DFT results

Formula; Symmetry; System; Method; Result; measured
TiSi5N8; I-4; -; PET-OMat-S+D3(BJ) (machine-learned potential); lowest q = 0 optical phonon frequency ν_opt (minus sign if imaginary) 129.5 cm⁻¹; -
Mo₂NiSi₂V; Pmma, #51; -; SevenNet-0 (machine-learned potential); lowest q = 0 optical phonon frequency ν_opt (minus sign if imaginary) 64.58 cm⁻¹; -
Ge₂NiRu₂Si; P3m1, #156; -; MACE-MPA-0 (machine-learned potential); lowest q = 0 optical phonon frequency ν_opt (minus sign if imaginary) 68.96 cm⁻¹; -
alpha-quartz silica; P3₂21, #154; +2% biaxial strain in the (0001) plane, other dimensions held; PBEsol; "lowest q = 0 optical phonon frequency ν_opt (minus sign if imaginary) 107.3 cm⁻¹; average electronic part of the relative permittivity 2.427"; unstrained SiO2 (α-quartz, P3121): electronic permittivity 2.4
indium monoselenide (InSe); -; two-dimensional crystal, +0.5% biaxial strain in its plane; AM05; lowest q = 0 optical phonon frequency ν_opt (minus sign if imaginary) 35.84 cm⁻¹; -
HfPtS₄; P2/m, #10; +2% biaxial strain in the (100) plane, other dimensions held; vdW-DF-C09; lowest q = 0 optical phonon frequency ν_opt (minus sign if imaginary) -78.71 cm⁻¹; -
Ga4PAs3; Cm; -; SevenNet-l3i5 (machine-learned potential); lowest q = 0 optical phonon frequency ν_opt (minus sign if imaginary) 67.33 cm⁻¹; -
AlCoTa₂; Pmmm, #47; -; PET-OMat-S (machine-learned potential); lowest q = 0 optical phonon frequency ν_opt (minus sign if imaginary) 60.00 cm⁻¹; -
Ag₂Li; P2/m, #10; +1.5% uniaxial strain along [010], other dimensions held; LDA; lowest q = 0 optical phonon frequency ν_opt (minus sign if imaginary) 50.65 cm⁻¹; -
GeN₈Si₅; Pm, #6; -2.4% biaxial strain in the (100) plane; r2SCAN; "lowest q = 0 optical phonon frequency ν_opt (minus sign if imaginary) 158.4 cm⁻¹; average electronic part of the relative permittivity 4.083; n_avg (long-wavelength limit, mean over directions) 2.021"; -
Ge6C5; C2/m; -; MACE-MPA-0 (machine-learned potential); lowest q = 0 optical phonon frequency ν_opt (minus sign if imaginary) -262.0 cm⁻¹; -
SnSi4C5; R3m; -; SevenNet-l3i5 (machine-learned potential); lowest q = 0 optical phonon frequency ν_opt (minus sign if imaginary) 96.54 cm⁻¹; -